Simulation summary

DFT-PBE gives IrPtSi2 (space group P21/m) ((001) plane strained biaxially by -3.6%, remaining dimensions unchanged) a calculated band gap of 0.0 eV. HSE06@PBE predicts that a 2D slab of W2Mo2Se3STe4 (biaxial strain ε_∥ = +1.5%) has a calculated band gap of 1.5 eV. rev-vdW-DF2 gives W2Mo2SeTe7 (space group P3m1) a calculated band gap of 0.4 eV. DFT-r2SCAN gives Ga4AsPSb2 (space group Pm) (in the In4AsPSb2 lattice) a calculated band gap of 0.0 eV. DFT-PBE predicts that TiMoSTe3 (space group P3m1) (remark: doubtful: the gap is so narrow that the bands may be crossed or inverted) has a calculated band gap of 0.1 eV. BLYP gives Co3In2Te2 (space group R-3m) (spins alternating (0001) planes) a calculated band gap of 0.0 eV. GW (G₀W₀@PBEsol) predicts that alpha-LiAlO2 (-1.2% biaxial strain parallel to (0001)) has a calculated band gap of 9.6 eV. HSE06@PBE predicts that Au2PbS3 (space group Cc) (in the Au2SnS3 lattice) has a calculated band gap of 1.0 eV. GW (G₀W₀@PBE) gives ordered W0.5Mo0.5Te2 (space group P-6m2) (under 4 GPa) a calculated band gap of 0.8 eV. HSE06@PBE predicts that SnSiC2 (space group P63mc) (-0.75% uniaxial strain along [11-20]) has a calculated band gap of 2.4 eV. GLLB-SC gives HfSnS4 (space group P3m1) a calculated band gap of 2.3 eV. DFT-PBEsol gives Mn3SO6 (space group R3) a calculated band gap of 0.5 eV. HSE03 gives Sc2H3P3O9 (space group P63/m) (+3.6% biaxial strain parallel to (0001)) a calculated band gap of 6.2 eV. GW (G₀W₀@PBE) predicts that wurtzite GaN (space group P63mc) (+1.5% biaxial strain in the (0001) plane) has a calculated band gap of 2.3 eV. When unstrained GaN (2H, P63mc) is measured, the band gap is 3.39 eV (300 K). vdW-DF predicts that Ag2V3S6Te (space group P-62m) (+2.4% uniaxial strain along [1-100]) has a calculated band gap of 0.0 eV. optB86b-vdW gives Cu4Ga4S3Se5 (space group P3m1) a calculated band gap of 0.0 eV.